LiCu$_{3}$Mn$_{2}$F$_{12}$ (space group Cmmm, #65) | PBE+U | maximum local spin moment 4.460 Bohr magnetons
Ga$_{3}$P$_{2}$N (space group Cc, #9) | DFT (PBEsol) | lattice constant a 6.258 angstrom | b-axis lattice constant 10.89 angstrom | lattice parameter c 6.210 angstrom | crystallographic density D$_{x}$ 4.729 g/cm³ | mean NN distance 2.095 angstrom | cell angle beta (conventional cell) 108.8 degrees